Simulation summary

formula & symmetry & system & theory & remark & direct NMP hole capture cross section, 300 K, charge state +1 [cm²] \\
\hline
polar orthorhombic HfO$_{2}$ & #29 & Ti$_\text{Hf}$ defect, overall spin moment 2 μB when the defect charge is +2, 1 μB when it is +1 & HISS + one-dimensional multiphonon theory with HSE06 coupling & the same atoms are lower as another defect; such values missed their lab check badly, and real capture can be far faster & 7.7e-17 \\